First-principles data

According to r2SCAN molecular dynamics, the recoil ejection of Cl from the surface of amorphous HfO2 with 2 Cl substituted for each O at 0.8 per nm², from the bare surface (1.19 nm² slab at 0 K, Cl launched along the outward normal from 0.44 Å below the top atom, 2 bonds to substrate Hf) (remark: not checked against measurements; the fragment may still share charge with the slab where its flight was stopped; a learned potential made the glass) has an energy threshold for recoil-induced ejection (E_thr) of 6.97 eV and a recoil threshold energy normalised by the frozen-atom removal energy of 1.21.